Computed values

With rev-vdW-DF2, we obtain for the band of the antisymmetric Si-O stretch of O bonded to C and Si (mixed with the skeletal bend at Si bonded to C and three O; O-C stretch of CH3 bonded to O; one mode per cell) at the reacting site after the step O-H* + Si(nPr)(OMe)3 → O-Si(nPr)(OMe)2* + MeOH on SiO2 (amorphous, surface OH: 4.1 nm⁻²) (1.5 nm² surface cell) (remark: such values missed their lab check in r2SCAN+rVV10; one small patch, and a learned potential made the glass; the product may have lower forms) a harmonic wavenumber of 806 cm-1.